film of In4Sn3O12 (001) [P-1] on MoTe2 (0001) [P6_3/mmc], coincidence cell 2 | r2SCAN+rVV10 with HSE06 band edges | VBO (film − the substrate) -2.08 eV | CBO (film − the substrate) -0.509 eV
P-6m2 MoP(0001) on Fm-3m BaO(100) | r2SCAN+rVV10 | minimum atom–atom distance between film and substrate 2.16 Å | interfacial dipole 3.23 eV
P-3m1 Ge2Sb2Te5(0001) on R-3m Sb2Te3(0001), fit 2 | r2SCAN+rVV10 | separation work 0.253 J/m² | minimum atom–atom distance between film and substrate 3.67 Å | interfacial dipole 0.00721 eV
P6/mmm YCu5(0001) on P63/mmc Nb2GaC(0001) | r2SCAN+rVV10 | separation work 4.08 J/m² | minimum atom–atom distance between film and substrate 2.52 Å | ΔΦ (film relative to the substrate) -0.0436 eV
FeSe2 (101) [Pnnm]/SrZn2As2 (10-11) [P-3m1] junction | r2SCAN+rVV10 | separation work 0.572 J/m² | minimum atom–atom distance between film and substrate 2.57 Å | interfacial dipole 0.551 eV
Y2BiO2 (103) [I4/mmm]/CoSi2 (110) [Fm-3m] junction | r2SCAN+rVV10 | separation work 1.65 J/m² | minimum atom–atom distance between film and substrate 1.72 Å | ΔΦ (film relative to the substrate) -1.44 eV
Zn0.75Mg0.25O/Zn0.875Mg0.125O heterostructure, pseudomorphic on GaN(0001) | HSE06+SOC | CBO (second layer − the first layer) -0.187 eV | calculated energy gap of the first layer 3.02 eV | calculated energy gap of the second layer 2.73 eV
film of PbS (111) [Fm-3m] on Cs2Se3 (110) [Cmc2_1] | r2SCAN+rVV10 with HSE06 band edges | VBO (film − the substrate) 0.791 eV | CBO (film − the substrate) -0.404 eV
film of ZnTe (110) [F-43m] on B6P (10-11) [R-3m] | r2SCAN+rVV10 with HSE06 band edges | VBO (film − the substrate) 0.759 eV | CBO (film − the substrate) -0.410 eV
film of NdNbO4 (010) [C2/c] on HfSe3 (101) [P2_1/m] | r2SCAN+rVV10 with HSE06 band edges (remark: 4f levels left out) | VBO (film − the substrate) -3.34 eV | CBO (film − the substrate) 1.02 eV
film of ZnSnF6 (11-20) [R-3] on CaO (100) [Fm-3m] | r2SCAN+rVV10 with HSE06 band edges | VBO (film − the substrate) -4.55 eV | CBO (film − the substrate) -3.53 eV
Al impurity in Cu at T = 750 K | DFT-r2SCAN | free energy of solute segregation to grain boundaries -0.144 eV | ΔE_seg (deepest site) -0.232 eV | excess volume per solute atom 2.64 Å3
SnSe (100) [Pnma]/La4Ti3O12 (0001) [R-3] junction | r2SCAN+rVV10 | separation work 0.603 J/m² | minimum atom–atom distance between film and substrate 2.28 Å | interfacial dipole 1.04 eV
Mg3Ti electrode on amorphous SiO2 | DFT-r2SCAN (remark: a learned potential made the glass) | effective work function of the metal on the dielectric 3.40 eV | work function Φ of the detached electrode 3.36 eV
Ru (0001) [P6_3/mmc]/InPS4 (100) [I-4] junction | r2SCAN+rVV10 | minimum atom–atom distance between film and substrate 2.20 Å | interfacial dipole -0.337 eV
1L-PtTeS/1L-MoSeS | r2SCAN+rVV10 with HSE06 band edges (remark: this method failed a lab check: barrier for holes) | VBO (bottom layer − the top layer) 0.129 eV
amorphous Ta0.8Ti0.2O2.4 on a 4H-SiC substrate | r2SCAN with hybrid band edges (remark: a learned potential made the glass; this method failed a lab check: barrier for electrons) | conduction-edge offset (insulator minus the semiconductor) 0.196 eV
C2/c Al2Ge2O7(11-1) on R3m CsGeI3(11-20), fit 2 | r2SCAN+rVV10 with HSE06 band edges | VBO (film − the substrate) -3.68 eV | CBO (film − the substrate) 0.905 eV
Ge0.34375Si0.65625/Ge0.125Si0.875 heterostructure, pseudomorphic on Si(001) | HSE06+SOC | CBO (second layer − the first layer) -0.0803 eV | VBO (first layer − the second layer) 0.227 eV | calculated energy gap of the first layer 0.875 eV | calculated energy gap of the second layer 1.02 eV
YCuS2 (001) [Pnma]/GaAs (111)B [F-43m] junction, coincidence cell 2 | r2SCAN+rVV10 | separation work 0.497 J/m² | minimum atom–atom distance between film and substrate 2.22 Å | interfacial dipole 0.303 eV
Cu (110) [Fm-3m]/Si3N4 (10-10) [P31c] junction | r2SCAN+rVV10 | minimum atom–atom distance between film and substrate 1.93 Å | interfacial dipole 0.00447 eV
ZrS3 (001) [P2_1/m]/Ca4Sb2O (001) [I4/mmm] junction | r2SCAN+rVV10 | separation work 0.443 J/m² | minimum atom–atom distance between film and substrate 3.03 Å | interfacial dipole 0.683 eV
Gd2BiO2 (001) [I4/mmm]/Cu (100) [Fm-3m] junction, coincidence cell 2 | r2SCAN+rVV10 | separation work 2.44 J/m² | minimum atom–atom distance between film and substrate 2.92 Å | ΔΦ (film relative to the substrate) -0.790 eV
Nb3Sn (110) [Pm-3n]/La2Zr2O7 (110) [Fd-3m] junction | r2SCAN+rVV10 | minimum atom–atom distance between film and substrate 2.01 Å | interfacial dipole 1.20 eV
Al (100) [Fm-3m]/HfGe2 (010) [Cmcm] junction, coincidence cell 4 | r2SCAN+rVV10 | separation work 2.32 J/m² | minimum atom–atom distance between film and substrate 2.75 Å | ΔΦ (film relative to the substrate) 0.457 eV
Ti electrode on amorphous SiO2 | r2SCAN with HSE06 band edges (remark: a learned potential made the glass; doubtful) | p-type barrier height 5.50 eV
WSi2 on Si(001), with segregated Sb | DFT-r2SCAN | specific interface energy γ_i 1.73 J/m²
film of GaN (0001)A [P6_3mc] on MoSe2 (0001) [P6_3/mmc] | r2SCAN+rVV10 with HSE06 band edges | VBO (film − the substrate) -0.391 eV | CBO (film − the substrate) 1.41 eV
In(101) on Mg-ended KMgF3(001) (cubic perovskite structure) | r2SCAN+rVV10 | interfacial separation 3.09 Å
Pnnm Bi2O2S(011) on Fd-3m Ge(100) | r2SCAN+rVV10 | separation work 0.843 J/m² | minimum atom–atom distance between film and substrate 1.95 Å | interfacial dipole -1.63 eV
monoclinic Be2MgTe3 (No. 9) | DFT-r2SCAN | D_calc 4.52 g/cm^3 | E_hull (compound itself excluded from the hull) 45 meV atom⁻¹ | cohesive energy of the solid 3.31 eV atom⁻¹
1L-GeSe/1L-InSe | r2SCAN+rVV10 | binding energy per unit area 16.0 meV/Å^2 | interlayer spacing 3.34 Å | interfacial dipole 0.0174 eV